Simulation summary

r2SCAN+rVV10 predicts that MgMnF5 (P-1, #2) has a density of 3.40 g/cm³, an energy above competing phases of 42 meV/atom and a cohesive energy of 4.64 eV/atom.
r2SCAN+rVV10 gives Tl2Hg3Te4 (C2/c, #15) a density of 8.72 g/cm³, an energy above competing phases of -18 meV/atom and a cohesive energy of 2.12 eV/atom.
r2SCAN+U predicts that BaCu8Mg2V6O26 (Pm, #6) has a density of 4.46 g/cm³ and an energy above competing phases of 19 meV/atom.
DFT-r2SCAN predicts that Cu8Ga7ZrO16 (P1, #1) has a density of 5.79 g/cm³, an energy above competing phases of 240 meV/atom, a cohesive energy of 4.62 eV/atom and a states at Fermi level of 0.05 per eV per atom.